First-principles data

Crystal  Case  Functional  Remark  Result
amorphous oxide with a metal composition of In:Ga:Zn = 1:4:1  O atom (neighbours Ga at 1.83 Å (which has 4 O), Ga at 1.87 Å (4 O), In at 2.21 Å (6 O)), undefected host, quenched structure no. 4, broadening width 1 eV, energies corrected to reproduce the experimental peak in ZnO  LAK with a full core hole on r²SCAN geometries  not checked against measurements; a learned potential made the glass  σ_peak (O K-edge absorption, 1st of 3 peaks) 1.22 Mb; O K-edge XAS intensity at the top of peak 2 of 3 (as a cross section) 0.90 Mb; oxygen K-edge X-ray absorption cross section at peak 3 of 3 0.90 Mb
amorphous indium-zinc oxide (1:5 In:Zn)  O atom (of a hydroxyl; neighbours Zn at 1.97 Å (which has 4 O), Zn at 2.01 Å (4 O), Zn at 2.02 Å (4 O); H at 1.032 Å; 1.03 Å from the defect) at interstitial H (charge +1; as a hydroxyl; nearest metals Zn at 2.3 Å, Zn at 2.3 Å, Zn at 2.6 Å, Zn at 2.6 Å and Zn at 2.7 Å), broadened by 1 eV, energy scale aligned to the experimental peak of ZnO  LAK with a full core hole on r²SCAN geometries  not checked against measurements; a learned potential made the glass  σ_peak (O K-edge absorption, 1st of 3 peaks) 0.97 Mb; O K-edge XAS intensity at the top of peak 2 of 3 (as a cross section) 0.97 Mb; oxygen K-edge X-ray absorption cross section at peak 3 of 3 1.28 Mb
amorphous InGaZnO4 of low density (4.75 g/cm³)  O atom (neighbours Zn at 1.92 Å (which has 4 O), In at 2.04 Å (4 O), In at 2.11 Å (5 O); 3.0 Å from the defect) at an O vacancy (charge 0; the missing O was bonded to 2 In and 1 Ga; nearest metals Ga at 1.6 Å, In at 1.8 Å, In at 2.4 Å, Ga at 3.4 Å and In at 3.6 Å), 1 eV broadening, energy scale calibrated to ZnO's measured peak  r²SCAN with a full core hole  not checked against measurements; a learned potential made the glass  σ_peak (O K-edge absorption, 1st of 3 peaks) 0.94 Mb; O K-edge XAS intensity at the top of peak 2 of 3 (as a cross section) 0.66 Mb; oxygen K-edge X-ray absorption cross section at peak 3 of 3 0.39 Mb
amorphous oxide with a metal composition of In:Ga:Zn = 2:3:1  O atom (neighbours Ga at 1.98 Å (which has 5 O), Zn at 2.04 Å (4 O), In at 2.09 Å (5 O), In at 2.21 Å (6 O)), undefected host, quenched structure no. 8, broadening width 1 eV, energies corrected to reproduce the experimental peak in ZnO  LAK with a full core hole on r²SCAN geometries  not checked against measurements; a learned potential made the glass  σ_peak (O K-edge absorption, 1st of 3 peaks) 0.78 Mb; O K-edge XAS intensity at the top of peak 2 of 3 (as a cross section) 1.10 Mb; oxygen K-edge X-ray absorption cross section at peak 3 of 3 0.34 Mb
amorphous indium-gallium oxide (1:2 In:Ga)  O atom (of a hydroxyl; neighbours Ga at 1.87 Å (which has 4 O), In at 2.17 Å (6 O); H at 1.016 Å; 1.02 Å from the defect) at interstitial H (charge +1; as a hydroxyl; nearest metals Ga at 2.3 Å, In at 2.5 Å, Ga at 2.7 Å, Ga at 2.8 Å and In at 3.1 Å), broadened by 1 eV, energy scale aligned to the experimental peak of ZnO  r²SCAN with half a core hole  not checked against measurements; a learned potential made the glass  σ_peak (O K-edge absorption, 1st of 3 peaks) 0.63 Mb; O K-edge XAS intensity at the top of peak 2 of 3 (as a cross section) 1.75 Mb; oxygen K-edge X-ray absorption cross section at peak 3 of 3 0.37 Mb
amorphous indium-zinc oxide (1:1 In:Zn)  mean spectrum of 8 random O atoms, undefected host, quenched structure no. 7, broadening width 1 eV, energies corrected to reproduce the experimental peak in ZnO  r²SCAN with half a core hole  not checked against measurements; a learned potential made the glass  σ_peak (O K-edge absorption, 1st of 2 peaks) 0.88 Mb; O K-edge XAS intensity at the top of peak 2 of 2 (as a cross section) 0.92 Mb
amorphous indium-gallium oxide (1:5 In:Ga)  O atom (neighbours Ga at 1.94 Å (which has 3 O), Ga at 1.94 Å (5 O), In at 2.12 Å (6 O); 3.54 Å from the defect) at an O vacancy (charge 0; the missing O was bonded to 3 Ga; nearest metals Ga at 1.9 Å, Ga at 2.2 Å, Ga at 2.4 Å, Ga at 2.6 Å and Ga at 3.9 Å), broadened by 1 eV, energy scale aligned to the experimental peak of ZnO  r²SCAN with a full core hole  not checked against measurements; a learned potential made the glass  σ_peak (O K-edge absorption, 1st of 3 peaks) 0.86 Mb; O K-edge XAS intensity at the top of peak 2 of 3 (as a cross section) 0.76 Mb; oxygen K-edge X-ray absorption cross section at peak 3 of 3 0.90 Mb
amorphous oxide with a metal composition of In:Ga:Zn = 2:1:1  O atom (neighbours In at 2.08 Å (which has 5 O), In at 2.10 Å (4 O), In at 2.27 Å (4 O), In at 2.30 Å (5 O); 2.69 Å from the defect) at an O vacancy (charge 0; the missing O was bonded to 3 In and 1 Zn; nearest metals Zn at 1.5 Å, In at 2.1 Å, In at 2.1 Å, In at 2.6 Å and In at 3.5 Å), broadened by 1 eV, energy scale aligned to the experimental peak of ZnO  r²SCAN with a full core hole  not checked against measurements; a learned potential made the glass; it may ionize in a larger cell  σ_peak (O K-edge absorption, 1st of 4 peaks) 0.99 Mb; O K-edge XAS intensity at the top of peak 2 of 4 (as a cross section) 0.71 Mb; oxygen K-edge X-ray absorption cross section at peak 3 of 4 0.37 Mb; cross section at the 4th of 4 maxima in the O K-edge XANES 0.40 Mb